{"compound": "C solute at the Σ13 (431)/[-111] symmetrical tilt grain boundary of bcc W", "system": "most stable solute configuration, Γ = 1/1.02 atoms/nm²", "method": "r2SCAN meta-GGA", "shortest C-W distance from the solute [Å]": 2.11, "Bader charge of the C solute [e]": -1.60, "Voronoi volume of the C solute [Å³]": 11.1}